First-principles data

formula  system  theory  distance between F and its nearest C neighbour [Å]  radial force constant of the shortest F–C pair [eV/Å²]  F–C distance (2nd to 4th nearest C atoms) [Å]  F–C stretching force constant for the 2nd to 4th nearest C atoms [eV/Å²]
cubic diamond (carbon)  substitutional F impurity (F_C), in the q = +1 charge state  DFT (r2SCAN)  1.46  3.9  1.95  2.4